Calculated properties

| crystal | symmetry | case | method | surface energy per unit area [J m-2] |
|---|---|---|---|---|
| Ru2RhCo3 (11-20) surface | P3m1 | d_slab = 5.2 Å | PBEsol | 3.08 |
| Sc2TiRu3Si3 | Amm2 | (010) surface, 5.8 Å film | PBEsol | 2.42 |